Simulation summary

formula, space group, case, theory, remark, result
calcium tungsten oxide (CaWO4), I41/amd, "N at the O position, 1 in 24", r2SCAN, -, net spin magnetization integrated over the cell 1 Bohr magnetons
ferroelectric LN, R3c, "Ir at the Nb position, 1 in 8", PBEsol+SOC, "doubtful: the moment doesn't fit the electron count, so bands are partly filled on this k-mesh", net spin magnetization integrated over the cell 1.177 Bohr magnetons; maximum local spin moment 0.604 Bohr magnetons; maximum absolute local orbital moment 0.209 Bohr magnetons
B3 aluminum antimonide, -, "Ge at the Al position, 1 in 27", r2SCAN, doubtful, net spin magnetization integrated over the cell 0.250 Bohr magnetons; maximum local spin moment 0.030 Bohr magnetons
YScN2, P-3m1, "C at the N position (next to 6 Y), 1 in 24", PBEsol, doubtful, net spin magnetization integrated over the cell 0.500 Bohr magnetons; maximum local spin moment 0.256 Bohr magnetons
Na4TlI5, Immm, "Cd at the Na position (site 1 of 2), 1 in 12", PBEsol, -, net spin magnetization integrated over the cell 1 Bohr magnetons; maximum local spin moment 0.413 Bohr magnetons
chalcopyrite copper indium sulfide, -, "Ti at the Cu position, 10% Ti", HSE06, -, net spin magnetization integrated over the cell 1 Bohr magnetons; maximum local spin moment 0.905 Bohr magnetons
Na2MnSnBr6, R3, "neutral Na-on-Sn antisite, 40-atom cell", r2SCAN+rVV10, -, net spin magnetization integrated over the cell 19 Bohr magnetons; maximum local spin moment 4.529 Bohr magnetons
TiMo4S8Se2, -, "Re substituting for Mo (site 2 of 4) in a sheet, 1 in 8", LDA, doubtful, net spin magnetization integrated over the cell 0.000 Bohr magnetons; maximum local spin moment 0.000 Bohr magnetons
δ-GaSe, P63mc, "Cd substituting for Ga (site 2 of 4), 12.5% Cd", r2SCAN+D3(BJ), doubtful, net spin magnetization integrated over the cell 0.156 Bohr magnetons; maximum local spin moment 0.121 Bohr magnetons
TiSnS4, P-3m1, "neutral missing S atom (site 4 of 4), 36-atom cell", r2SCAN, -, net spin magnetization integrated over the cell 2 Bohr magnetons; maximum local spin moment 0.502 Bohr magnetons
AgAl3As2Se2, P-4m2, "P substituting for Se, 1 in 8", PBEsol, doubtful, net spin magnetization integrated over the cell 0.205 Bohr magnetons; maximum local spin moment 0.042 Bohr magnetons
β-Sr2SiO4, P21/c, "K substituting for Sr (8-fold site), 1 in 8", TM, -, net spin magnetization integrated over the cell 1 Bohr magnetons; maximum local spin moment 0.350 Bohr magnetons
Ba3Ga3Si2TaO14, P321, "Zn substituting for Ga, 1 in 6", r2SCAN+D3(BJ), -, net spin magnetization integrated over the cell 1 Bohr magnetons; maximum local spin moment 0.308 Bohr magnetons
Cs2PoI6, Fm-3m, "Ta at the Po position, 1 in 4", HSE06, -, net spin magnetization integrated over the cell 1 Bohr magnetons; maximum local spin moment 0.747 Bohr magnetons
Cs2KRhF6, Fm-3m, "neutral Cs vacancy, 40-atom cell", vdW-DF2, -, net spin magnetization integrated over the cell 1 Bohr magnetons; maximum local spin moment 0.189 Bohr magnetons
antifluorite dimagnesium carbide, -, "Pb at the Mg position, 1 in 32", r2SCAN, doubtful, net spin magnetization integrated over the cell 0.222 Bohr magnetons; maximum local spin moment 0.037 Bohr magnetons
Ga4Al4As5Sb3, P3m1, "Zn at the Ga position (site 2 of 4), 1 in 12", PBEsol, doubtful, net spin magnetization integrated over the cell 0.207 Bohr magnetons; maximum local spin moment 0.016 Bohr magnetons
CuAuF5, C2/c, "neutral missing Cu atom, 28-atom cell", r2SCAN+rVV10, -, net spin magnetization integrated over the cell 1 Bohr magnetons; maximum local spin moment 0.794 Bohr magnetons
ZnHfN2, P3m1, "Si substituting for N (6-fold site), 1 in 18", optB86b-vdW, -, net spin magnetization integrated over the cell 0.999 Bohr magnetons; maximum local spin moment 0.195 Bohr magnetons
SiN2, Pa-3, "Cd at the Si position, 1 in 16", r2SCAN, -, net spin magnetization integrated over the cell 2 Bohr magnetons; maximum local spin moment 0.245 Bohr magnetons
Ba3Au2Zn2As4, P-3m1, "Mg substituting for Au, 1 in 6", r2SCAN0, doubtful, net spin magnetization integrated over the cell 0.000 Bohr magnetons; maximum local spin moment 0.001 Bohr magnetons
InNiO3, R3c, "Co at the Ni position, 1 in 8", r2SCAN, "doubtful: the moment doesn't fit the electron count, so bands are partly filled on this k-mesh", net spin magnetization integrated over the cell 8.168 Bohr magnetons; maximum local spin moment 1.135 Bohr magnetons
pyrochlore lanthanum stannate, -, "Cu at the Sn position, 1 in 8", vdW-DF-C09, -, net spin magnetization integrated over the cell 1 Bohr magnetons; maximum local spin moment 0.361 Bohr magnetons
Hf2TiSiC4, P3m1, "Ta at the Ti position, 1 in 4", r2SCAN, doubtful, net spin magnetization integrated over the cell 0.250 Bohr magnetons; maximum local spin moment 0.010 Bohr magnetons
Ba4As2ClI, P2/m, "S substituting for Cl, 1 in 4", r2SCAN+rVV10, -, net spin magnetization integrated over the cell 1 Bohr magnetons; maximum local spin moment 0.359 Bohr magnetons
MnCl4, C2/c, "neutral Cl interstitial, 30-atom cell", vdW-DF-C09, -, net spin magnetization integrated over the cell 19 Bohr magnetons; maximum local spin moment 3.635 Bohr magnetons
TiBiSe2, P-6m2, "neutral Bi vacancy, 36-atom cell", PBEsol, doubtful, net spin magnetization integrated over the cell 3.275 Bohr magnetons
ordered Sc0.25Al0.75N, Amm2, "C at the N position (next to 4 Al), 1 in 32", PBEsol+SOC, -, net spin magnetization integrated over the cell 0.999 Bohr magnetons; maximum local spin moment 0.287 Bohr magnetons; maximum absolute local orbital moment 0.001 Bohr magnetons
InGaAl4As6, Cm, "neutral missing As atom (site 2 of 6), 36-atom cell", r2SCAN, -, net spin magnetization integrated over the cell 1 Bohr magnetons; maximum local spin moment 0.114 Bohr magnetons
SrTiVO5, C2/c, "Ba at the Sr position, 1 in 4", r2SCAN, -, net spin magnetization integrated over the cell 4 Bohr magnetons
LiLuS2, R-3m, "As at the S position, 1 in 14", PBEsol, -, net spin magnetization integrated over the cell 0.926 Bohr magnetons; maximum local spin moment 0.339 Bohr magnetons
Cu2ZnSiS2Se2, C2, "Cl substituting for S, 25% Cl", r2SCAN, -, net spin magnetization integrated over the cell 1 Bohr magnetons; maximum local spin moment 0.263 Bohr magnetons